Computed values

[r2SCAN+DMFT on the frontier bands at 600 K with U = 2.2 eV and J = 0.43 eV] CrKS2 (space group R-3m, no. 166), u: 2.2, j: 0.43, bands: r2scan, kelvin: 600: instantaneous local moment √⟨m_z²⟩ from DMFT for the frontier bands = 2.98 μB
[r2SCAN+DMFT on the frontier bands at 600 K with U = 3.9 eV and J = 0.49 eV] VAlO3 (space group R-3, no. 148), u: 3.9, j: 0.49, bands: r2scan, kelvin: 600: instantaneous local moment √⟨m_z²⟩ from DMFT for the frontier bands = 1.98 μB